DFT results

Q: What does r2SCAN meta-GGA give for an In atom (bonded to 6 O; 3.13 Å from the defect) at interstitial H (charge -1; as H on metal; nearest metals In at 1.8 Å, In at 2.3 Å, In at 2.5 Å, In at 3.1 Å and In at 3.1 Å) in amorphous In-Zn mixed oxide with a molar In-to-Zn ratio of 5:1 (remark: not checked against measurements; a learned potential made the glass; usually not the lowest form at this charge; includes a lasting rearrangement of the glass; without the cell's charged background, about 0.2 eV higher per unit of positive charge; with the core hole its sign may differ)?
A: The initial-state contribution to the In 1s binding energy shift from the average over In atoms in the defect-free film is -0.49 eV and the initial-state chemical shift of the In 1s XPS binding energy from the same atom's defect-free value is -0.03 eV.

Q: What does r2SCAN meta-GGA give for an In atom (bonded to 5 O and 1 H; to 6 O without the defect; 1.97 Å from the defect) at interstitial H (charge -1; as H on metal; nearest metals In at 1.9 Å, In at 2.0 Å, In at 2.2 Å, In at 3.0 Å and Zn at 3.3 Å) in amorphous In-Zn mixed oxide with a molar In-to-Zn ratio of 2:1 (remark: not checked against measurements; a learned potential made the glass; usually not the lowest form at this charge; includes a lasting rearrangement of the glass; without the cell's charged background, about 0.2 eV higher per unit of positive charge; with the core hole its sign may differ)?
A: The initial-state contribution to the In 1s binding energy shift from the average over In atoms in the defect-free film is 0.13 eV and the initial-state chemical shift of the In 1s XPS binding energy from the same atom's defect-free value is 0.29 eV.